DFT results

Compound & Space group & Theory & Atomic volume [Å³/atom] \\
\hline
Ag₂BiCuF₈ & P1̄ & r²SCAN+U & 14.1 \\